When the antimony–vacancy pair (E center) in germanium-I (at the measured lattice, charge -1, spin 1, about C3v symmetry, nucleus: Ge with 4 Ge at 2.45 to 2.46 Å, 4.24 Å from the atom with the most spin, mean of 3 alike) is calculated with HSE06 (remark: the ground state is unsure; probably depends on the cell's size; the isotropic part lacks core polarization), the principal ⁷³Ge hyperfine value (smallest in size) is -1.52 MHz, the principal ⁷³Ge hyperfine value (middle in size) is -1.59 MHz and the principal ⁷³Ge hyperfine value (largest in size) is -3.69 MHz.